formula, space group, system, method, distance between the Ni-Ni neighbours that the load stretches most (at 14% shear strain) [Å], distance between the Ni-Ni neighbours that the load stretches most (at 15.8% shear strain) [Å], distance between the Ni-Ni neighbours that the load stretches most (at 17.5% shear strain) [Å]
Ni, Fm-3m, "in shear on (111) along [1-10], other stresses relaxed", DFT-PBEsol, 2.629, 2.658, 2.688